First-principles data

At the HSE06 level, Ag1 Cu2 Ni1 (space group P2/m) shows a near-Fermi-level density of states (DOS, window half-width ≈ 0.2 eV) of 0.306 states/eV per atom and a mean Fermi velocity ⟨v<sub>F</sub>⟩ of 8.106 10⁵ m/s.
According to optB88-vdW, N2 V1 Y1 (space group R-3m) has a near-Fermi-level density of states (DOS, window half-width ≈ 0.2 eV) of 0.534 states/eV per atom and a mean Fermi velocity ⟨v<sub>F</sub>⟩ of 2.719 10⁵ m/s.
According to LDA, In3 Ni2 (space group P-3m1) has a near-Fermi-level density of states (DOS, window half-width ≈ 0.2 eV) of 0.338 states/eV per atom.
At the HSEsol level, IrPt (space group Pmma) (on the lattice of CoPt) shows a near-Fermi-level density of states (DOS, window half-width ≈ 0.2 eV) of 0.964 states/eV per atom.
At the AM05 level, Mg1 Ru2 Sc3 (space group P4/mmm) shows a near-Fermi-level density of states (DOS, window half-width ≈ 0.2 eV) of 0.600 states/eV per atom.
At the r2SCAN level, Bi2 Sb1 Sc3 (space group P-3m1) shows a near-Fermi-level density of states (DOS, window half-width ≈ 0.2 eV) of 0.157 states/eV per atom.
At the r²SCAN+SOC level, Mo1 N1 (space group Pm-3m) shows a near-Fermi-level density of states (DOS, window half-width ≈ 0.2 eV) of 0.363 states/eV per atom.
According to PBEsol, Ca2Pd3Si (space group R-3m) (+2% biaxial strain in the (11-20) plane) has a near-Fermi-level density of states (DOS, window half-width ≈ 0.2 eV) of 0.340 states/eV per atom, a ΔE vs. the undeformed cell of 9.145 meV atom⁻¹ and a mean biaxial stress (tension positive) of 3.957 GPa.
At the r2SCAN level, N2 Ti3 (space group R-3c) shows a near-Fermi-level density of states (DOS, window half-width ≈ 0.2 eV) of 0.404 states/eV per atom.
At the N12 level, Ir2CoNi (space group C2/m) (+0.75% uniaxial strain along [100]) shows a near-Fermi-level density of states (DOS, window half-width ≈ 0.2 eV) of 1.489 states/eV per atom, a mean Fermi velocity ⟨v<sub>F</sub>⟩ of 3.028 10⁵ m/s, a spin polarization near E<sub>F</sub> of -11.17 %, a maximum local spin moment of 1.344 μ_B, a ΔE vs. the undeformed cell of 0.808 meV atom⁻¹ and a longitudinal stress in uniaxial tension (+) or compression (−) of 2.995 GPa.
According to rev-vdW-DF2, Ni4 Ti1 (space group I4/m) has a near-Fermi-level density of states (DOS, window half-width ≈ 0.2 eV) of 1.291 states/eV per atom.
According to rMS-RPBEl, RbK3N4F2 (space group Cm) (at 5 GPa) has a near-Fermi-level density of states (DOS, window half-width ≈ 0.2 eV) of 0.411 states/eV per atom.